formula & symmetry & case & functional & average nearest-neighbor outward relaxation at the defect site [Å] & maximum displacement of a host atom from its unrelaxed position [Å] \\
\hline
Mg2ZnO3 & Pmmm & neutral Mg vacancy (site 1 of 3), 48-atom cell & GGA-PBEsol & 0.131 & 0.139 \\
ZnO & F-43m & neutral O vacancy, 32-atom cell & GGA-PBE & -0.169 & 0.169 \\
AlGaAg$_2$S$_4$ & No. 82 & neutral Ag antisite on the S site, supercell of 32 atoms & GGA-PBEsol & 0.239 & 0.669 \\
Hf$_5$CN$_4$ & No. 166 & neutral missing N atom (site 1 of 2), supercell of 30 atoms & GGA-PBE & 0.053 & 0.075 \\